With HSE06, we obtain for tetragonal AuRaSeF (space group #129) ((110)-plane biaxial strain: -1.5%, cell clamped out of plane) a theoretical E_g (direct) of 1.127 eV, an elastic strain energy of 3.770 meV per atom and a mean biaxial stress (tension positive) of -1.784 GPa.
Calculations on trigonal ordered Mg0.75Hg0.25O (space group #156) with rMS-RPBEl yield a theoretical E_g (direct) of 0.394 eV.
Calculations on orthorhombic TlNa2Cl3 (space group #71) with AK13 yield a theoretical E_g (direct) of 5.139 eV.
With DD-r2SCANH+SOC, we obtain for tetragonal TiAg2BeS4 (space group #121) a theoretical E_g (direct) of 2.410 eV.